Calculated properties

HSE06 gives a (110)-oriented Sc₂ZrPd surface in P4/mmm, No. 123 (4.6-Å-thick slab) a theoretical band gap of 0.00 eV. r²SCAN predicts that Al₇P₄Sb₃ in R3, No. 146 has an elastic constant C44 of 37.78 GPa, a Poisson's ratio (Hill average) of 0.257, a Vickers hardness (empirical estimate) of 6.408 GPa, a longitudinal speed of sound in a polycrystal of 6.212 km/s, a transverse speed of sound in a polycrystal of 3.553 km/s and an elastic Debye temperature of 407.9 K. r²SCAN gives a neutral B interstitial in SrAu4Sb in F-43m (24-atom cell) a largest shift of a host atom of 0.479 Å. PBEsol gives a (11-20) slab of LaHg₂ (~8 Å thick, outermost Hg replaced by Cu) a theoretical band gap of 0.00 eV. r²SCAN gives a (100) slab of Ta₄Rh₅ (around 8 Å thick, {110} surface in the parent cubic setting) a density of states within about 0.2 eV of the Fermi level of 0.812 states/eV per atom. r2SCAN-L gives a neutral Se vacancy in a sheet of CaMgP2Se6 (30-atom cell, from the pure elements) (remark: doubtful: it includes the strain energy of another functional's geometry) a defect formation energy of 1.13 eV. optB88-vdW predicts that a neutral Cd vacancy defect (VCd) (site 1 of 3) in Cd₅ZnSe₅Te in P3, No. 143 (supercell size: 36 atoms, reference: pure elements) (remark: doubtful: it includes the strain energy of another functional's geometry) has a defect formation energy of 2.48 eV. HSE06 gives a neutral interstitial H atom (Hᵢ) in AgBiW₂O₈ (silver bismuth tungstate) in C2/m, No. 12 (24-atom supercell) a theoretical widest gap near the Fermi level of 2.145 eV, a theoretical gap between filled and empty levels of 1.736 eV and a net spin moment of the cell of 1 μB. r²SCAN predicts that a Mn atom occupying a Fe lattice site (MnFe) in delafossite copper(I) ferrite (1/7 substitution) has a lattice constant a of 3.002 Å, a lattice constant c of 17.23 Å, a mean distance from the doped site to its 6 nearest neighbours of 1.926 Å and a change in volume per atom of -1.159 %. PBEsol predicts that a (100)-oriented MnFe₃PtNi₃ surface in Imm2, No. 44 (8.9-Å-thick slab) has a surface energy of 2.58 J/m2. r²SCAN gives a neutral Ta vacancy defect (VTa) in TaNi in P4/mmm, No. 123 (32-atom host supercell, Ni-rich regime) a defect formation energy of 1.72 eV. vdW-DF3-opt1 gives MgTi₄S₈ in R-3m, No. 166 a density of states within about 0.4 eV of the Fermi level of 0.485 states/eV per atom. r2SCAN+rVV10 predicts that the (111) surface of MnIr3 in Pm-3m (4.4 Å film) has a net moment of 0.86 μB/atom. rVV10 gives Sn₅Ge₃Te₄ in Cm, No. 8 a density of states within about 0.4 eV of the Fermi level of 0.267 states/eV per atom, a shear modulus (Hill average) of 14.41 GPa, a Young's modulus (Hill average) of 37.67 GPa, a highest zone-centre vibration of the computed cell of 202.2 cm⁻¹, an energy of mixing from Sn2Te and Ge2Te in the Cmcm structure of 43.67 meV/atom and a Poisson's ratio (Hill average) of 0.306. r2SCAN+D3(BJ)-ATM predicts that a neutral Sn vacancy in BaAu2AlSn in P4/nmm (30-atom cell) has a density of states within about 0.4 eV of the Fermi level of 0.445 states/eV per atom. PET-OMat-S (machine-learned potential) gives a (001)-oriented TiNi₄P₂ surface in P4₂/mnm, No. 136 (5.3-Å-thick slab) a surface energy of 1.90 J/m2.